Computed values

low quartz (SiO2) by diffusion Monte Carlo on cohesion (with LDA's fixed nodes) -> DMC cohesive energy 6.50 eV/atom [expt.: cohesive energy = 6.41 eV per atom (α-quartz)]
cubic B4AsP3 [P-43m] by diffusion Monte Carlo on cohesion (with LDA's fixed nodes) -> DMC cohesive energy 5.05 eV/atom